Ca2NH (Fd-3m), (110) surface, 8.8 Å film by HSE -> calculated bandgap 1.56 eV